Calculated properties

r2SCAN on HSE06 geometries run on bixbyite In2O3 (#206), Co incorporated on the In sublattice, charge 0, spin 2, on the In site with 6 O at a mean 2.18 Å, about S6 symmetry, nucleus: O with 1 Co at 2.06 Å and 3 In at 2.16 to 2.23 Å, 2.06 Å from the atom with the most spin, mean of 6 alike (remark: the sign means little, as η is near 1) finished: ¹⁷O quadrupole coupling constant = 1.62 MHz
RPBE//rev-vdW-DF2 run on reaction H2* → 2 H* on Al/Ni-terminated NiAl(110) precovered with 8.5 Cl per nm², surface cell area 0.94 nm² finished: reaction barrier measured from the adsorbed reactant = 0.95 eV, reverse activation energy relative to the separately adsorbed products = 0.17 eV, saddle-point energy with respect to the gaseous reactant = 0.96 eV, ΔΔE_TS (covered − clean, each vs. gas phase) = 0.57 eV